First-principles data

α-beryllium nitride by r²SCAN → ΔH<sub>f</sub> -1.22 eV/atom [experiment: formation enthalpy -134.5 kcal/mol (298 K)]
TiGaSn (Cmmm, #65) by r²SCAN → calculated band gap 0.00 eV
δ-AuSn by r²SCAN → bulk modulus B 86 GPa
Fe<sub>4</sub>F<sub>13</sub> (R3, #146) by r2SCAN+U → mean atomic volume 13.3 Å³/atom
Pb<sub>2</sub>BiO<sub>6</sub> (P-3, #147) by r²SCAN → mass per unit volume 8.93 g cm⁻³, energy above the convex hull of competing phases 84 meV atom⁻¹, E<sub>coh</sub> 3.70 eV/atom, total density of states (TDOS) at E<sub>F</sub> 0.03 per eV per atom
Mg3Ta2N4 (P21/m) by r²SCAN → mean atomic volume 11.6 Å³/atom
Na<sub>2</sub>VO(SO<sub>4</sub>)<sub>2</sub> (Cc, #9) by r2SCAN+U+rVV10 → ΔH<sub>f</sub> -1.95 eV/atom
Lu<sub>2</sub>CuFeO<sub>5</sub> (P-6m2, #187) by r2SCAN+U → calculated band gap 1.70 eV
Bi<sub>2</sub>TeSe<sub>5</sub> (P-3m1, #164) by r2SCAN+rVV10 → ΔH<sub>f</sub> -0.27 eV/atom
FeGeTe3 (Pm) by r2SCAN+rVV10 → net magnetization 0.00 μB per atom
MnVI<sub>4</sub> (Fdd2, #43) by r2SCAN+U+rVV10 → G 18 GPa, tensile modulus 45 GPa
VCoAs (F-43m, #216) by r²SCAN → net magnetization 0.33 μB per atom
Na7AgPd4Te8 (Cm) by r2SCAN+rVV10 → ΔH<sub>f</sub> -0.70 eV/atom
post-perovskite magnesium metagermanate by r²SCAN → clamped-ion permittivity ε<sub>∞</sub> computed with the r2SCAN functional 3.65
monoclinic wolframite-type copper tungstate (P2/c, #13) by r2SCAN+U+rVV10 → mass per unit volume 8.00 g cm⁻³, energy above the convex hull of competing phases 8 meV atom⁻¹ [experiment: CuWO4 (P-1): density 7.5 g/cm³ (298 K)]
Mo<sub>3</sub>Mn (P4/mmm, #123), (110)-oriented surface by r²SCAN → surface energy γ 2.65 J m-2
CaMn<sub>2</sub>Fe<sub>14</sub>O<sub>24</sub> (Cm, #8) by r2SCAN+U → maximum local magnetic moment 3.97 μB, magnetization 1.00 T, energy change from FM to the most stable non-FM ordering -150 meV per magnetic atom
TiW2Ni (P42/mmc) by r²SCAN → mean atomic volume 14.6 Å³/atom
TiSi<sub>2</sub>O<sub>5</sub> (P1, #1) by r²SCAN (remark: the magnetic order is undecided) → maximum local magnetic moment 0.67 μB, magnetization 0.11 T, abs(P(E<sub>F</sub>)) 100 %, energy change from FM to the most stable non-FM ordering 0.0 meV per magnetic atom
V<sub>2</sub>Rh<sub>5</sub>Ga<sub>2</sub>Al (R-3m, #166), double counting: fixed, bands: r2scan, kelvin: 600 by r2SCAN+DMFT at 600 K with a fixed double counting, paramagnetic → charge gap of the paramagnetic DMFT solution 0.0 eV, largest long-lived local moment along one axis in paramagnetic DMFT 0.94 μB, maximum instantaneous local moment along a single axis (DMFT) 1.94 μB
Cs<sub>4</sub>(CN)I<sub>3</sub> (Cm, #8) by r²SCAN → energy above the convex hull of competing phases 37 meV atom⁻¹
SrMn<sub>3</sub>Sb<sub>2</sub>O<sub>9</sub> (P6<sub>3</sub>/mcm, #193) by r2SCAN+U → mean atomic volume 13.2 Å³/atom
Cr<sub>4</sub>B (P-4m2, #115) by r²SCAN → mass per unit volume 6.62 g cm⁻³, energy above the convex hull of competing phases 9 meV atom⁻¹, E<sub>coh</sub> 4.19 eV/atom, total density of states (TDOS) at E<sub>F</sub> 0.28 per eV per atom [experiment: Cr4B (orthorhombic, D1f type, Fddd): density 6.24 g/cm³ (calculated from lattice constants)]
ZnNbF<sub>6</sub> (P4<sub>2</sub>/m, #84) by r²SCAN → calculated minimum direct band gap 1.24 eV
CsVN<sub>2</sub> (Fd-3m, #227), (110)-oriented surface by r2SCAN+rVV10 → surface energy γ 1.43 J m-2
Th<sub>4</sub>AgAs<sub>3</sub> (Pm-3m, #221) by r2SCAN+rVV10 → mean atomic volume 27.4 Å³/atom
YTi<sub>15</sub>O<sub>24</sub> (R-3, #148) by r2SCAN+U → mean atomic volume 11.3 Å³/atom
Mo<sub>3</sub>N<sub>4</sub> (P2<sub>1</sub>/c, #14) by r²SCAN → ΔH<sub>f</sub> -0.49 eV/atom
GeIrO3 (P-1) by r²SCAN → net magnetization 0.00 μB per atom
Sr8V8O23 (I4/mmm) by r²SCAN (remark: the magnetic order is undecided) → maximum local magnetic moment 1.10 μB, magnetization 0.10 T, abs(P(E<sub>F</sub>)) 90 %
Cs<sub>2</sub>NiAs<sub>2</sub> (Pmma, #51) by r²SCAN → mean atomic volume 35.9 Å³/atom
Sc<sub>6</sub>Ru<sub>8</sub>Ir<sub>8</sub>Si<sub>7</sub> (Fm-3m, #225) by r²SCAN → mass per unit volume 10.63 g cm⁻³, E<sub>coh</sub> 6.42 eV/atom, total density of states (TDOS) at E<sub>F</sub> 0.447 per eV per atom